Calculated properties

Ca<sub>3</sub>ZnO<sub>4</sub> in #166 / MACE-MPA-0 (machine-learned potential) / frequency of the lowest Γ-point optical mode (negative values denote imaginary frequencies) 76.12 cm-1